| Compound | Symmetry | Case | Functional | Remark | Specific surface energy [J m-2] |
|---|---|---|---|---|---|
| (10-10) SrMgAl4 surface | P6/mmm | film thickness 4.0 Å | r2SCAN meta-GGA | - | 0.99 |
| (100) LaTl5S4 surface | C2/m | film thickness 16.6 Å | OFR2 | doubtful: it includes the strain energy of another functional's geometry | 0.13 |
| (110) Pb3S2Br2 surface | C2/m | film thickness 8.0 Å | GGA-PBEsol | - | 0.26 |
| (11-20) Pb4SnSSe4 surface | R3m | film thickness 4.3 Å | GGA-PBEsol | - | 0.26 |
| alpha-V2O5 | Pmmn | (100) surface, 8.8 Å film | r2SCAN meta-GGA | - | 0.76 |
| (11-20) CaZnSbH surface | R-3m | film thickness 10.8 Å | optB88-vdW | doubtful: it includes the strain energy of another functional's geometry | 0.66 |
| (100) Rb2CuAuCl2Br4 surface | I4/mmm | film thickness 11.1 Å | HSE06 hybrid DFT | doubtful: it includes the strain energy of another functional's geometry | 0.09 |
| (110) Zr2AsN surface | P4/mmm | film thickness 7.6 Å | GGA-PBEsol | - | 0.12 |
| Zn5S2SeTe2 | I-4m2 | (100) surface, 4.0 Å film | HSE06 hybrid DFT | - | 0.25 |
| (110) NaLi2Sb surface | Fm-3m | film thickness 21.5 Å | r²SCAN+rVV10 | doubtful: it includes the strain energy of another functional's geometry | 0.65 |
| (010) BaN6 surface | P21/m | film thickness 4.3 Å | MS1 | doubtful: it includes the strain energy of another functional's geometry | 0.21 |
| (100) UBC surface | Cmcm | film thickness 7.2 Å | r²SCAN+SOC | doubtful: it includes the strain energy of another functional's geometry | 2.85 |
| (010) IrPdGe2 surface | Pmn21 | film thickness 11.1 Å | r2SCAN meta-GGA | - | 1.94 |
| (111) Sc6Ga2N surface | Fm-3m | film thickness 15.0 Å | HSE06 hybrid DFT | doubtful: it includes the strain energy of another functional's geometry | 1.27 |
| CdSiN2 | Pna21 | (010) surface, 16.7 Å film | HSE06 hybrid DFT | - | 1.83 |
| (110) ScAgZn2 surface | F-43m | film thickness 9.0 Å | GGA-PBEsol | - | 1.32 |
| (110) AuAg5 surface | P4/mmm | film thickness 8.2 Å | HSE06 hybrid DFT | doubtful: it includes the strain energy of another functional's geometry | 0.86 |
| (001) SrSeO4 surface | I41/a | film thickness 9.1 Å | HSE06 hybrid DFT | - | 0.38 |
| (11-20) SrZnOTe surface | P63mc | film thickness 6.2 Å | GGA-PBEsol | - | 0.52 |
| (100) UPS surface | P4/nmm | film thickness 5.6 Å | PBEsol+SOC | - | 1.47 |
| (100) Sr2Zr2Sb2OF2 surface | I4/mmm | film thickness 4.3 Å | GGA-PBEsol | - | 0.93 |
| (110) Y5Cu4Ga surface | P4/mmm | film thickness 7.3 Å | HSE12s | doubtful: it includes the strain energy of another functional's geometry | 1.16 |
| Co3Zn2Ge2 | R-3m | (0001) surface, 6.4 Å film | HSE06 hybrid DFT | doubtful: it includes the strain energy of another functional's geometry | 1.30 |
| (001) SrAg2GeS4 surface | I222 | film thickness 7.6 Å | r2SCAN meta-GGA | - | 0.36 |
| (11-20) NaPdO6I surface | P312 | film thickness 5.1 Å | r2SCAN meta-GGA | - | 1.44 |
| (100) ordered PbSe0.5Te0.5 surface | Pmmn | film thickness 17.7 Å | r2SCAN meta-GGA | doubtful | 0.26 |
| tetragonal CsAuBr3 perovskite | I4/mmm | (100) surface, 15.3 Å film | GGA-PBEsol | - | 0.14 |
| (100) Sc5In2Al surface | I4/mmm | film thickness 6.7 Å | r2SCAN meta-GGA | - | 1.16 |
| (010) Co2Hf3Ge4 surface | C2/m | film thickness 7.9 Å | PET-OMat-S (machine-learned potential) | - | 1.47 |
| (110) Pt3Ni surface | Pmmm | film thickness 8.8 Å | EAM (force field) | - | 2.26 |
| (001) Au3Ag2Zn2 surface | C2/m | film thickness 12.6 Å | HSE06 hybrid DFT | doubtful: it includes the strain energy of another functional's geometry | 1.17 |
| ScPtAl | Pnma | (001) surface, 3.8 Å film | GGA-PBEsol | - | 1.64 |